DFT results

formula  space group  case  method  remark  result
Ni$_6$SiV  P4/mmm, no. 123  -  mTASK  -  density of electronic states g(E) within roughly 0.2 eV on either side of the Fermi level 0.646 states/eV per atom
GdNdO$_2$  R-3m, no. 166  -  PBEsol  -  density of electronic states g(E) within roughly 0.2 eV on either side of the Fermi level 1.728 states/eV per atom; Fermi-surface average of v$_F$ 1.141 10⁵ m/s; spin polarisation of the electronic states near the Fermi level 68.38 %; highest spin magnetic moment among all atomic sites 6.744 μ_B
Cu$_5$NiRu$_2$  P3m1, no. 156  -  HSE06  -  density of electronic states g(E) within roughly 0.2 eV on either side of the Fermi level 0.458 states/eV per atom
Ga$_4$La$_3$  Immm, no. 71  -  PBEsol  -  density of electronic states g(E) within roughly 0.2 eV on either side of the Fermi level 0.733 states/eV per atom
BaGa$_6$Ir  P4/mmm, no. 123  -  WC  -  density of electronic states g(E) within roughly 0.2 eV on either side of the Fermi level 0.373 states/eV per atom
Bi$_2$Mn$_6$Ni  P-62m, no. 189  -  optB88-vdW  -  density of electronic states g(E) within roughly 0.2 eV on either side of the Fermi level 0.518 states/eV per atom; highest spin magnetic moment among all atomic sites 3.862 μ_B
Mo$_4$Nb$_3$W  P4/mmm, no. 123  -  rMS-RPBEl  -  density of electronic states g(E) within roughly 0.2 eV on either side of the Fermi level 0.519 states/eV per atom
Sr2LaSnO  P4/mmm  -  r2SCAN  -  density of electronic states g(E) within roughly 0.2 eV on either side of the Fermi level 0.487 states/eV per atom; G$_{VRH}$ 38.05 GPa; aggregate Young's modulus Y (VRH) 93.39 GPa; elastic tensor component C$_{11}$ 102.5 GPa; elastic tensor component C$_{12}$ 28.78 GPa; elastic tensor component C$_{13}$ 33.80 GPa
Hf$_2$N$_3$Sc  P-3m1, no. 164  -  rMS-RPBEl  -  density of electronic states g(E) within roughly 0.2 eV on either side of the Fermi level 0.242 states/eV per atom
CoNiPt  P3m1, no. 156  (11-20)-plane biaxial strain: +1.5%  PBEsol  -  density of electronic states g(E) within roughly 0.2 eV on either side of the Fermi level 1.202 states/eV per atom; Fermi-surface average of v$_F$ 3.201 10⁵ m/s; spin polarisation of the electronic states near the Fermi level -70.82 %; highest spin magnetic moment among all atomic sites 1.840 μ_B; strain energy per atom 7.788 meV/atom; average in-plane normal stress (+ tensile, − compressive) 6.671 GPa
AgNiSiSr  R3m, no. 160  -  LDA  -  density of electronic states g(E) within roughly 0.2 eV on either side of the Fermi level 0.498 states/eV per atom; Fermi-surface average of v$_F$ 5.549 10⁵ m/s
Ag$_5$Mn  Cmmm, no. 65  -  r2SCAN  -  density of electronic states g(E) within roughly 0.2 eV on either side of the Fermi level 0.322 states/eV per atom; spin polarisation of the electronic states near the Fermi level -17.56 %; highest spin magnetic moment among all atomic sites 4.466 μ_B
URuSb2  P4/nmm  -  HISS  -  density of electronic states g(E) within roughly 0.2 eV on either side of the Fermi level 0.342 states/eV per atom; spin polarisation of the electronic states near the Fermi level -0.76 %; highest spin magnetic moment among all atomic sites 1.925 μ_B
RhSiTa$_4$  I422, no. 97  -  HSE12s  -  density of electronic states g(E) within roughly 0.2 eV on either side of the Fermi level 0.710 states/eV per atom
AlFeGe  I4mm, no. 107  -  r²SCAN+SOC  -  density of electronic states g(E) within roughly 0.2 eV on either side of the Fermi level 0.182 states/eV per atom; highest spin magnetic moment among all atomic sites 1.295 μ_B; maximum absolute local orbital moment 0.022 μ_B
NiAs-type niobium monosulfide  -  +3% [1-100] uniaxial strain  GW (G0W0@PBEsol)  -  density of electronic states g(E) within roughly 0.2 eV on either side of the Fermi level 0.665 states/eV per atom; Fermi-surface average of v$_F$ 5.533 10⁵ m/s
Ga$_5$IrNb  P4/mmm, no. 123  keeping the ZrIrGa$_5$ lattice  r2SCAN  -  density of electronic states g(E) within roughly 0.2 eV on either side of the Fermi level 0.463 states/eV per atom
CN$_3$TiW$_3$  P3m1, no. 156  -  vdW-DF3-opt1  -  density of electronic states g(E) within roughly 0.2 eV on either side of the Fermi level 0.441 states/eV per atom
LiPt$_4$Sc$_5$  P4/mmm, no. 123  -  LDA  -  density of electronic states g(E) within roughly 0.2 eV on either side of the Fermi level 0.736 states/eV per atom
AgMnTe2  R3m  -  LDA  not the ground state  density of electronic states g(E) within roughly 0.2 eV on either side of the Fermi level 0.757 states/eV per atom; Fermi-surface average of v$_F$ 2.384 10⁵ m/s; spin polarisation of the electronic states near the Fermi level -32.93 %; highest spin magnetic moment among all atomic sites 2.300 μ_B
PdPtV$_6$  Pm-3, no. 200  keeping the Ta$_6$PdPt lattice  r2SCAN  -  density of electronic states g(E) within roughly 0.2 eV on either side of the Fermi level 1.668 states/eV per atom
GaIn$_2$La$_3$  P-3m1, no. 164  -  r²SCAN+rVV10  -  density of electronic states g(E) within roughly 0.2 eV on either side of the Fermi level 0.448 states/eV per atom
Ir$_6$TaW  P-6m2, no. 187  (0001)-plane biaxial strain: -1%  PBEsol  -  density of electronic states g(E) within roughly 0.2 eV on either side of the Fermi level 0.467 states/eV per atom; strain energy per atom 7.300 meV/atom; average in-plane normal stress (+ tensile, − compressive) -7.868 GPa
B$_4$Ta$_3$  Immm, no. 71  -0.75% [001] uniaxial strain  PBEsol  -  density of electronic states g(E) within roughly 0.2 eV on either side of the Fermi level 0.262 states/eV per atom; strain energy per atom 0.983 meV/atom; axial stress under uniaxial loading (tensile positive) -4.025 GPa